DFT results

Within GGA-PBEsol, CaCd3 [No. 221] (remark: doubtful) is found to have a DOS within ~0.4 eV of EF of 0.520 states/eV per atom.
A neutral Sb-on-P antisite in Al3InPAs2Sb [Amm2] (32-atom cell) was studied in r²SCAN+D4, where its DOS within ~0.4 eV of EF equals 0.346 states/eV per atom.
Within GGA-PBE, neutral Si on the Ge site in Si4GeSn3 [No. 160] (32-atom host supercell) is found to have a DOS within ~0.4 eV of EF of 0.144 states/eV per atom.
C15b ZrNi5 was studied in AM05 (remark: doubtful), where its DOS within ~0.4 eV of EF equals 1.175 states/eV per atom and its spin polarization near EF equals -11.49 %.
Within PBE+D3(BJ), HfSTe [No. 156] is found to have a DOS within ~0.4 eV of EF of 0.246 states/eV per atom.
Within GGA-PBEsol, Ge substituting for P (site 1 of 6) in TaNbP2 [Cm] (5.56% Ge) is found to have a DOS within ~0.4 eV of EF of 0.243 states/eV per atom.
Zn2CdMn3Te6 [P312] was studied in GGA-PBE (remark: not the ground state), where its DOS within ~0.4 eV of EF equals 0.469 states/eV per atom, its spin polarization near EF equals -2.71 % and its maximum spin magnetic moment on a single atom equals 4.098 μB.
Within LDA, a neutral B vacancy (site 2 of 2) in LiB4Ge [Pmmm] (24-atom cell) is found to have a DOS within ~0.4 eV of EF of 0.220 states/eV per atom.
Within GGA-PBEsol, TaNb2MoAl12 [No. 47] is found to have a DOS within ~0.4 eV of EF of 0.262 states/eV per atom.
A neutral Ru vacancy in RuPdSi4 [R-3m] (24-atom cell) was studied in GGA-PBEsol, where its DOS within ~0.4 eV of EF equals 0.337 states/eV per atom.
Au4Al5Ga3 [No. 215] was studied in GGA-PBEsol, where its DOS within ~0.4 eV of EF equals 0.309 states/eV per atom and its E_mix (ref. AuGa2 and AuAl2, both Fm-3m) equals 3.475 meV atom⁻¹.
Within WC, Nb3B2 [No. 127] is found to have a DOS within ~0.4 eV of EF of 0.320 states/eV per atom.
Within GGA-PBE, hcp Re is found to have a DOS within ~0.4 eV of EF of 0.855 states/eV per atom.
A neutral vacant Si site (site 3 of 5) in Si5C [No. 12] (24-atom host supercell) was studied in LAK, where its DOS within ~0.4 eV of EF equals 0.179 states/eV per atom.
L10 AgPd [P4/mmm] was studied in r²SCAN, where its DOS within ~0.4 eV of EF equals 0.454 states/eV per atom.
Ga2NAs [No. 156] was studied in r²SCAN, where its DOS within ~0.4 eV of EF equals 0.122 states/eV per atom.